[r2SCAN] titanium dichloride (TiCl2), ultrathin sheet: lattice constant a = 3.265 Å, height between the outermost atoms = 3.159 Å
[LDA] monoclinic Ti4CO5(100) [C2/m, No. 12], film thickness 12.2 Å: surface energy = 0.96 J/m²
[vdW-DF-C09] monoclinic Au2Ag7Ga2(010) [C2/m, No. 12], film thickness 12.0 Å: work function = 4.31 eV
[HSE06] BiBO3 [P21/c], (100) surface, 12.4 Å film: calculated band gap = 4.86 eV
[PET-OMat-S (machine-learned potential)] tetragonal V3Cr5(110) [P4/mmm, No. 123], film thickness 4.0 Å: surface energy = 2.96 J/m²
[HSE06] tetragonal Sr4BiP2 [I-42d, No. 122], Sr-site Ba, 1 of 16 replaced: density of states within about 0.4 eV of the Fermi level = 0.614 states/eV per atom
[optB88-vdW] tetragonal BaZrIr(100) [P4/nmm, No. 129], film thickness 7.0 Å: density of states within about 0.2 eV of the Fermi level = 1.502 states/eV per atom
[HSE06] monoclinic Ta2RuSi2 [C2/m, No. 12]: density of states within about 0.4 eV of the Fermi level = 0.331 states/eV per atom
[MS2] VRu2Si [P42/mmc] (remark: doubtful: it includes the strain energy of another functional's geometry): energy of formation = -0.54 eV per atom
[rVV10] rhombohedral Pt3PdSe8 [R-3m, No. 166]: density of states within about 0.4 eV of the Fermi level = 0.227 states/eV per atom, shear modulus (Hill average) = 14.65 GPa, Young's modulus (Hill average) = 39.54 GPa, elastic constant C11 = 117.5 GPa, elastic constant C12 = 45.69 GPa, elastic constant C13 = 19.97 GPa
[vdW-DF2] monoclinic MgAg8Sn2(110) [C2/m, No. 12], film thickness 11.8 Å: work function = 4.21 eV
[r2SCAN+rVV10] Sr2CuNi3Sb4 [P-4m2]: density of states within about 0.4 eV of the Fermi level = 0.486 states/eV per atom
[HSE06] orthorhombic SnSeTe(010) [Pnma, No. 62], film thickness 8.0 Å: calculated band gap = 0.85 eV
[HSE06] rhombohedral AgCu6 [R-3, No. 148], neutral Cu vacancy, 28-atom supercell: density of states within about 0.4 eV of the Fermi level = 0.238 states/eV per atom
[HSE06] rhombohedral Ga7P3As4 [R3m, No. 160], neutral As vacancy (site 2 of 4), 42-atom supercell: calculated gap between filled and empty levels = 0.000 eV
[r2SCAN] zinc blende mercury telluride, Hg-site Sb, 1 of 16 replaced: lattice constant a = 6.623 Å, mean distance from the doped site to its 4 nearest neighbours = 2.999 Å, change in volume per atom = 1.992 %
[vdW-DF3-opt2] tetragonal MgGa8 [I4/mmm, No. 139]: volume = 18.5 Å³ per atom
[HSE06] hexagonal Ba5Ca(10-10) [P-62m, No. 189], film thickness 12.8 Å (remark: doubtful: the cells may differ in a second way, such as a distortion that only some of them made, so their differences needn't come from the stated change): work function = 2.31 eV
[r2SCAN] tetragonal ZrCuGeAs(100) [P4/nmm, No. 129], film thickness 5.5 Å: surface energy = 1.69 J/m²
[HSE06] tetragonal Nb5CrMn4(110) [P4/mmm, No. 123], film thickness 6.4 Å: calculated band gap = 0.00 eV
[WC] half-Heusler ScNiBi, Bi-site Pb, 1 of 8 replaced: calculated widest gap near the Fermi level = 0.239 eV, calculated gap between filled and empty levels = 0.000 eV
[HISS] CdHgS2 [I-42d], (110) surface, 8.3 Å film: electron affinity = 4.24 eV
[MACE-MPA-0 (machine-learned potential)] TaNb2VN4 [P-6m2]: elastic constant C44 = 88.72 GPa, Poisson's ratio (Hill average) = 0.320, longitudinal speed of sound in a polycrystal = 7.457 km/s, transverse speed of sound in a polycrystal = 3.836 km/s, elastic Debye temperature = 585.5 K
[HSE06] orthorhombic ordered PbS0.6Se0.2Te0.2(100) [Imm2, No. 44], film thickness 8.5 Å: calculated band gap = 1.10 eV
[LDA] TaSnS3Se [P3m1], neutral S vacancy (site 2 of 3), 24-atom cell (remark: doubtful): density of states within about 0.4 eV of the Fermi level = 0.313 states/eV per atom
[HSE06] Ga5Al3N6P2 [Cm], C substituting for P (next to 3 Al and 1 Ga), 1 in 4 (remark: doubtful: it includes the strain energy of another functional's geometry): substitution energy = 0.58 eV
[HSE06] trigonal Sc6PtBi2 [P31m, No. 157], neutral Pt-on-Bi antisite, vs. pure elements, 27 atoms/cell (remark: doubtful: it includes the strain energy of another functional's geometry): defect formation energy = -0.68 eV
[HSE06] hexagonal mercury (Hg) [P6_3/mmc, No. 194], Cd on a lattice site (site 1 of 2), 2.78% Cd doping: calculated gap between filled and empty levels = 0.000 eV
[PBEsol] orthorhombic Zn8N4HF3 [C222, No. 21] (remark: doubtful: it relaxed to a cell whose proportions differ from the given one's by over 8%): volume = 10.7 Å³ per atom
[PBEsol] L12 MnPd3 [Pm-3m], (111) surface, 6.7 Å film: largest spin moment on one atom = 4.144 μB
[r2SCAN] monoclinic Fe3Pt4PdNi4 [Pm, No. 6], neutral Ni vacancy (next to 4 Fe, 4 Ni, 2 Pd and 2 Pt), 24-atom supercell: density of states within about 0.4 eV of the Fermi level = 0.640 states/eV per atom, spin polarisation near the Fermi level = -49.72 %, net spin moment of the cell = 29.3 μB, largest spin moment on one atom = 3.397 μB
[PET-OMat-S (machine-learned potential)] orthorhombic Nb4CoAg2 [Cmmm, No. 65]: transverse speed of sound in a polycrystal = 2.540 km/s, elastic Debye temperature = 330.3 K